Calculated properties

| Crystal | Symmetry | System | Functional | Result | experiment |
|---|---|---|---|---|---|
| hafnium niobium oxide HfNbO4 | P-4m2, No. 115 | +1% uniaxial deformation along [001] | PBEsol | cell length a 3.539 Å; c-axis lattice parameter 5.086 Å; calculated density 8.743 g cm⁻³; mean NN distance 2.044 Å; shortest center-to-vertex distance in the Hf coordination polyhedron 2.054 Å; longest Hf bond length in the first coordination shell 2.054 Å | - |
| ordered Hf0.75Zr0.25S1.75Se0.25 | Cm, No. 8 | - | PET-OMat-S+D3(BJ) (machine-learned potential) | Hill-averaged shear modulus G_H 27.38 GPa; VRH Young's modulus 66.81 GPa | - |
| Fe2PtPd intermetallic | Cmmm, No. 65 | P = 8 GPa | PET-OMat-S (machine-learned potential) | cell volume per atom 12.6 Å3/atom | - |
| fluorite CdF2 | - | -4.5% strain along the [110] axis, no transverse cell relaxation | r2SCAN | electron effective mass 0.40 m0 | unstrained CdF2 (Fm-3m): electron mass 0.4 m_e |
| ordered AgMg0.5Hg0.5AsS3 | P1, No. 1 | +0.75% uniaxial deformation along [100] | mBJ | calculated band gap E_g 2.17 eV | - |
| ordered Sc0.5Al0.5N | P4/mmm, No. 123 | +1.6% equibiaxial strain in (100) | PBE+D2 | elastic strain energy 7.768 meV per atom; average in-plane stress (tensile positive) 7.752 GPa | - |
| VSiC2 | P3m1, No. 156 | - | r2SCAN | calculated density 3.941 g cm⁻³; mean NN distance 1.900 Å; cell length a 3.110 Å; c-axis lattice parameter 10.37 Å; average distance from the V site to its 4 nearest neighbors 1.942 Å | - |
| hafnium zirconium titanium selenide HfZrTiSe6 | - | two-dimensional (2D) nanosheet, +0.75% equibiaxial in-plane strain | HSE06 | calculated minimum direct band gap 1.391 eV | - |